Pt2OS (space group P-4m2) by Meep, on r²SCAN with the gap of HSE06 → wire-grid extinction ratio at 193 nm 27.1 dB, wire-grid transmittance at 193 nm 28 %
NbBi3O7 (space group C2221) by r²SCANh → volume 15 Å³ per atom
Hg3Mo8Se16 (space group R3m) by r²SCAN+rVV10 → volume 22 Å³ per atom
Be3Ca3Te2O12 (space group Ia-3d) by DFT (r2SCAN) → electrons' distance to the next band at their edge 0.43 eV, holes' least distance to the next band, among the states near their edge 0.00 eV, hole mass in the lightest direction 3.40 mₑ, hole mass in the heaviest direction 3.40 mₑ, distance from the holes' edge to the other spin's 0.00 eV, holes' distance to the next band at their edge 0.00 eV
HfZrSb (space group Pnma) by DFT (r2SCAN) → net magnetic moment 0.0 μB per atom
CaTiTa3V2Co2Ru4Sb7 (space group R3m) by DFT (r2SCAN) → calculated band gap 0.2 eV
Tl4Ru7Pr23 (space group P63mc) by DFT (r2SCAN) → volume 29 Å³ per atom
BiSb3 (space group R3m) by DFT (r2SCAN) → bulk modulus 32 GPa
GaBe2LiTe4 (space group I-42m) by DFT (r2SCAN) → formation energy -0.6 eV per atom
Be2IrRe (space group Fm-3m) by DFT (r2SCAN) → depth of absorption at 30.4 nm by TDDFT 31.5 nm, depth of absorption at 58.4 nm by TDDFT 5.8 nm, reflectance at 30.4 nm by TDDFT 0.39 %, reflectance at 58.4 nm by TDDFT 34.4 %
Ga2PbTe4 (space group I422) by DFT (r2SCAN) → electronic permittivity by r2SCAN 13.25
V2TiC3 (space group Immm), spin-orbit: if heavy by isotropic Eliashberg theory in r²SCAN → superconducting temperature by isotropic Eliashberg theory 9.0 K
ZnLiGe (space group P-6m2) by DFT (r2SCAN) → density 4.99 g/cm³, energy above competing phases -8 meV/atom, states at Fermi level 0.17 per eV per atom
PdAs2 (space group C2/c) by HSEsol → net magnetic moment 0.0 μB per atom
GaO (space group Pbca) by DFT (r2SCAN) → density 4.97 g/cm³, energy above competing phases -30 meV/atom, cohesive energy 4.61 eV/atom
wurtzite-derived MoZn3N4, (010)-oriented surface by DFT (r2SCAN) → ionization potential 5.5 eV
double perovskite MgLa2GeO6 by hybrid DFT (HSE06) → formation energy -2.9 eV per atom
Nb2TaLiNa2O6 (space group P3m1) by hybrid DFT (HSE06) → calculated least direct gap 2.24 eV
BeCdS2 (space group I-42d) by hybrid DFT (HSE06) → formation energy -0.9 eV per atom
CuFe5V3Ge (space group R3m) by DFT (r2SCAN) (remark: the magnetic order is undecided) → net magnetic moment 0.8 μB per atom
KTl5O3 (space group P2/m) by DFT (r2SCAN) → density 8.50 g/cm³, cohesive energy 3.00 eV/atom
SmCuO3 (space group R-3c) by r²SCAN+U (remark: 4f levels left out) → calculated least direct gap 1.14 eV, calculated band gap with spin-orbit coupling 0.85 eV
Be3Sc4Si5 (space group P-6m2), spin-orbit: if heavy by DFT (r2SCAN) → phonon-limited resistivity at 300 K along the best direction in r2SCAN, with any correction for spin-orbit coupling 16.02 μΩ cm, ratio of the highest to the lowest resistivity by direction in r2SCAN, with any correction for spin-orbit coupling 1.31, phonon-limited resistivity at 77 K by Ziman's formula in r2SCAN, with any correction for spin-orbit coupling 1.32 μΩ cm, rise of the phonon-limited resistivity with temperature at 300 K in r2SCAN, with any correction for spin-orbit coupling 0.421 % per K, Drude lifetime of the electrons at 300 K in r2SCAN, with any correction for spin-orbit coupling 17.9 fs, plasma energy in r2SCAN, with any correction for spin-orbit coupling 3.96 eV
Mn4Li3As4 (space group P-42m) by DFT (r2SCAN) → volume 19 Å³ per atom